DFT results

formula  method  remark  result
a-ZrO₂/crystalline ZrN interface, interfacial oxygen 2 nm⁻²  r²SCAN  a learned potential made the glass  work function of the separated electrode 4.649 eV; ideal work of separation with unrelaxed surfaces 4.113 J/m2
a-ZrO₂/largely disordered Cu₃Zr interface, interfacial oxygen 7 nm⁻²  r²SCAN  a learned potential made the glass  work function of the separated electrode 4.343 eV
largely disordered PtTl on amorphous Al2O3 with 2 O/nm² between them  r²SCAN  a learned potential made the glass  work function of the separated electrode 4.495 eV; ideal work of separation with unrelaxed surfaces 1.582 J/m2
a-HfO₂/crystalline Hf₃Nb interface, interfacial oxygen 2 nm⁻²  r²SCAN  a learned potential made the glass  work function of the separated electrode 3.980 eV; ideal work of separation with unrelaxed surfaces 3.902 J/m2
crystalline W3TiN4 on amorphous ZrO2 with 4.5 O/nm² between them  r²SCAN  a learned potential made the glass  work function of the separated electrode 6.025 eV
a-HfO₂/largely disordered Ru₃Pb interface, interfacial oxygen 2 nm⁻²  r²SCAN  a learned potential made the glass  work function of the separated electrode 5.124 eV; ideal work of separation with unrelaxed surfaces 2.059 J/m2
Co3Ga on amorphous HfSiO4  r²SCAN  a learned potential made the glass  work function of the separated electrode 4.414 eV; ideal work of separation with unrelaxed surfaces 0.570 J/m2
Ca on amorphous HfO2  r²SCAN  a learned potential made the glass  work function of the separated electrode 2.873 eV
a-ZrO₂/BeW interface  r²SCAN  a learned potential made the glass  work function of the separated electrode 4.179 eV; ideal work of separation with unrelaxed surfaces 3.149 J/m2
crystalline W3VN4 on amorphous HfO2 with 4.5 O/nm² between them  r²SCAN  a learned potential made the glass  work function of the separated electrode 5.980 eV
largely disordered Hf3Ir on amorphous ZrO2 with 4.5 O/nm² between them  r²SCAN  a learned potential made the glass  work function of the separated electrode 4.176 eV
a-Al₂O₃/largely disordered IrLu interface, interfacial oxygen 2 nm⁻²  r²SCAN  a learned potential made the glass  work function of the separated electrode 3.295 eV; ideal work of separation with unrelaxed surfaces 4.218 J/m2
largely disordered NbNi on amorphous Al2O3  r²SCAN  a learned potential made the glass  work function of the separated electrode 3.894 eV; ideal work of separation with unrelaxed surfaces 2.667 J/m2
a-HfO₂/crystalline WN interface, interfacial oxygen 2 nm⁻²  r²SCAN  a learned potential made the glass  work function of the separated electrode 5.023 eV; ideal work of separation with unrelaxed surfaces 3.545 J/m2
a-ZrO₂/Ni₃Bi interface  r²SCAN  a learned potential made the glass  work function of the separated electrode 3.997 eV; ideal work of separation with unrelaxed surfaces 0.377 J/m2
crystalline MoTa on amorphous Al2O3 with 7 O/nm² between them  r²SCAN  a learned potential made the glass  work function of the separated electrode 4.955 eV; ideal work of separation with unrelaxed surfaces 1.495 J/m2
a-ZrO₂/Sn₃Mo interface  r²SCAN  a learned potential made the glass  work function of the separated electrode 4.316 eV; ideal work of separation with unrelaxed surfaces 0.429 J/m2
crystalline Cu on amorphous Al2O3 with 4.5 O/nm² between them  r²SCAN  a learned potential made the glass  work function of the separated electrode 5.884 eV; ideal work of separation with unrelaxed surfaces 2.884 J/m2
a-HfO₂/crystalline Ta₃HfN₄ interface, interfacial oxygen 4.5 nm⁻²  r²SCAN  a learned potential made the glass  work function of the separated electrode 5.776 eV
a-HfSiO₄/NbNi interface  r²SCAN  a learned potential made the glass  work function of the separated electrode 4.013 eV; ideal work of separation with unrelaxed surfaces 1.608 J/m2
a-ZrO₂/Ni₃Zn interface  r²SCAN  a learned potential made the glass  work function of the separated electrode 4.298 eV; ideal work of separation with unrelaxed surfaces 1.641 J/m2
a-Al₂O₃/crystalline Mo₃ZrC₄ interface, interfacial oxygen 7 nm⁻²  r²SCAN  a learned potential made the glass  work function of the separated electrode 5.374 eV
Ir3In on amorphous HfO2  r²SCAN  a learned potential made the glass  work function of the separated electrode 4.477 eV; ideal work of separation with unrelaxed surfaces 1.238 J/m2
a-ZrO₂/crystalline TiW interface  r²SCAN  a learned potential made the glass  work function of the separated electrode 4.542 eV; ideal work of separation with unrelaxed surfaces 4.137 J/m2